r²SCAN predicts that NaAg4 (space group P21/m) has an enthalpy of formation of 0.04 eV atom⁻¹.
r²SCAN gives CsHgBr (space group No. 194) a magnetization M of 0.00 Bohr magnetons per atom.
r²SCAN predicts that LiEu2In (space group No. 225) has an enthalpy of formation of -0.34 eV atom⁻¹.
r²SCAN predicts that Zn3HfTaN5 (space group No. 4) has an enthalpy of formation of -0.86 eV atom⁻¹.
PBEsol, harmonic predicts that rubidium hydrogen selenide (space group No. 129) has a lowest zone-centre optic phonon wavenumber calculated with PBEsol (negative when imaginary) of -254 cm-1, a PBEsol maximum zone-center phonon frequency without the nonanalytic term of 2176 cm-1, a min ω_ph(q) over cell-doubling q (PBEsol, < 0 if imaginary) of -253 cm-1, a PBEsol minimum phonon frequency ω_min (negative if imaginary, otherwise set to 0) of -254 cm-1 and a highest phonon frequency calculated with PBEsol of 2269 cm-1.
r²SCAN predicts that bismuth tetroxide (space group No. 33) has a calculated density of 9.01 g/cm³ and an atomization energy per atom of 3.75 eV atom⁻¹.
r2SCAN+rVV10 predicts that PdGeS (space group No. 31) has a shear modulus of 54 GPa and a modulus of elasticity in tension of 141 GPa.
an optimally tuned hybrid (PBE-based) gives K2HfI6 (space group No. 225) a tuned short-range Fock exchange fraction α of 45.9 % and a spatial spread of the Wannier orbital on which the hybrid functional is tuned of 2.41 Å².
r2SCAN linear response gives NiCrO3 (space group No. 2) a magnon band width W_mag (linear-response method) of 143 meV, a Weiss temperature from linear-response exchange parameters of -113 K and a spin-wave velocity (linear response) of 27.3 km s⁻¹. Experiment gives NiCrO3 (corundum, R-3c) a Curie-Weiss temperature of -870 K (powder, high-temperature Curie-Weiss fit, magnetic susceptibility).
r2SCAN+rVV10 gives Pb2(BO3)Br (space group P321) a magnetization M of 0.00 Bohr magnetons per atom.
LDA+U gives NiVF4 (space group No. 65) a spin-spiral rotation angle per unit length (generalized Bloch theorem) of 0 ° per nm.
r²SCAN gives Ta2NiOs (space group No. 225) an average volume per atom of 15.2 Å3/atom.